Computed values

According to LAK, the (100) surface of cadmium selenate (CdSeO4) (Pmn21) (13.1 Å thick film) has an electron affinity of 5.4 eV.
At the HSE06 level, a neutral missing selenium atom (v_Se) (next to 1 As) in a sheet of AsSe2 (30-atom simulation cell) (remark: doubtful) shows an electron affinity of 3.8 eV.
At the PBEsol level, the (001) surface of lutetium sesquitelluride (Lu2Te3) (Fddd) (6.3 Å thick film) shows an electron affinity of 3.8 eV.
According to HSE06, a (001)-oriented Ag4TeO5 surface (I4/m) (7.8 Å thick film) (remark: doubtful: this k-mesh is coarse for a metal) has an electron affinity of 5.0 eV.
At the HSE06 level, the (001) surface of chromium antimony trisulfide (CrSbS3) (Pnma) (18.8 Å thick film) shows an electron affinity of 4.1 eV.
At the r²SCAN+rVV10 level, the (001) surface of zinc molybdenum oxide (ZnMoO4) (P2/c) (4.9 Å thick film) shows an electron affinity of 4.5 eV.
At the HSE06 level, a (11-20)-oriented ScTlGeCl6 surface (P312) (6.7 Å thick film) shows an electron affinity of 3.0 eV.
At the r²SCAN+rVV10+SOC level, a (111)-oriented vacancy-ordered double perovskite cesium hexabromohafnate surface (12.4 Å thick film) shows an electron affinity of 2.8 eV.
According to PBEsol, a slab model of the (100) surface of HgTlCl (about 9 Å thick, orientation given in the ordered crystal's axes, with bromine in place of the outermost chlorine) has an electron affinity of 4.0 eV.
According to r²SCAN, the (100) surface of Cd2Hg3Te5 (Imm2) (9.2 Å film) has an electron affinity of 4.1 eV.
According to PBEsol+U, a (100)-oriented melilite-type Ba2CuGe2O7 surface (12.7 Å thick film) has an electron affinity of 3.6 eV.
At the HSE06 level, a (100)-oriented MgLaNO surface (Pca21) (11.4 Å thick film) shows an electron affinity of 1.5 eV.
According to HSE06, a (001)-oriented CoGeTe surface (Pbca) (5.5 Å thick film) has an electron affinity of 4.7 eV.
According to PBEsol, the (100) surface of Cd3SnSe4 (I-42m) (12.5 Å film) has an electron affinity of 4.7 eV.
According to HISS, the (100) surface of In3Ga2As3Sb2 (Imm2) (8.6 Å film) has an electron affinity of 3.7 eV.
At the HISS level, a (100)-oriented CsRbPdSe2 surface (Imm2) (3.8 Å thick film) shows an electron affinity of 2.6 eV.
According to PBEsol, a (11-20)-oriented In5N3P2 surface (R3m) (5.6 Å thick film) has an electron affinity of 4.6 eV.
At the LDA level, a sheet of Ca2MnBr6 (C2/m) (2 layers) shows an electron affinity of 4.6 eV.
According to r²SCAN+D3(BJ), a sheet of As2O3 (C2) (2 layers) has an electron affinity of 2.1 eV.
At the r²SCAN+rVV10 level, a two-dimensional structure of AcSbOSe2 (P4/nmm) (1 ML) shows an electron affinity of 4.9 eV.
According to HSE06, a (100)-oriented LaAgOSe surface (P4/nmm) (10.2 Å thick film) has an electron affinity of 2.5 eV.
At the r²SCAN+D3(BJ) level, a two-dimensional structure of titanium disulphide (TiS2) (P63mc) (1 ML) shows an electron affinity of 5.8 eV.
According to PBEsol, a (010)-oriented MgPb3S3Se surface (Cm) (6.1 Å thick film) has an electron affinity of 4.2 eV.
According to LDA, a neutral missing molybdenum atom (v_Mo) in a sheet of WMoS4 (24-atom simulation cell) has an electron affinity of 5.8 eV.
At the PBEsol level, the (11-20) surface of CsLaTe2 (R-3m) (11.7 Å film) shows an electron affinity of 2.7 eV.
At the HSE06 level, the (010) surface of Bi2InO4F (C2/m) (5.1 Å film) shows an electron affinity of 3.7 eV.
According to r²SCAN, a (110)-oriented Cs2Ni3S4 surface (Fmmm) (5.0 Å thick film) (remark: doubtful: the cells may differ in a second way, such as a distortion that only some of them made, so their differences needn't come from the stated change) has an electron affinity of 2.7 eV.
According to HSE06, the (110) surface of CaCuAs (I41md) (7.2 Å film) has an electron affinity of 3.4 eV.
At the r²SCAN level, a (100)-oriented AgHg2AlS4 surface (I-42m) (14.4 Å thick film) shows an electron affinity of 5.2 eV.
At the HSE06 level, a (110)-oriented In2PBi surface (I-42d) (8.9 Å thick film) shows an electron affinity of 3.7 eV.
According to r²SCAN, a (11-20)-oriented Cd3Zn2SSe4 surface (R3m) (4.1 Å thick film) has an electron affinity of 3.6 eV.
According to HSE03, a (100)-oriented FrLiHgSe2 surface (I-4m2) (4.4 Å thick film) has an electron affinity of 2.9 eV.